| compound | space group | functional | result |
|---|---|---|---|
| Ag₂BeSiO₄ | #29 | HSE06 | volume per atom 11 Å³/atom |
| TaVGeC | #186 | r²SCAN | crystal density 10.12 g cm⁻³; decomposition energy (negative if stable) 22 meV per atom; atomisation energy per atom 6.55 eV per atom; DOS at the Fermi level 0.38 per eV per atom |